Formula & System & Functional & Remark & E(anion, optimized) − E(anion, neutral geometry) [eV] \\
\hline
gaseous CrO2(NH2)2 & name: diamidodioxochromium & ωB97M-V//ωB97X-D3(BJ) & a structure keeps a stray imaginary mode & -0.82 \\